First-principles data

compound & theory & a-axis length [angstrom] & unit-cell edge length c [angstrom] & expt. \\
\hline
chalcopyrite CuFeS2 & r2SCANh & 5.286 & 10.448 & a = 5.25 Å (chalcopyrite, 298 K) \\